Sc2InGaS6 (P-3m1) / DFT (PBE) (remark: without LO-TO splitting) / highest zone-center phonon frequency 413 cm-1
trigonal SeTeV (P-3m1, #164) / TPSS / calculated band gap 0.00 eV
GeTe, sheet / hybrid DFT (HSE06) / ionization energy 4.17 eV
tetragonal Al2LuO6Ti (P4/mmm, #123), under 6 GPa / DFT-LDA / net magnetic moment 0.10 μB/atom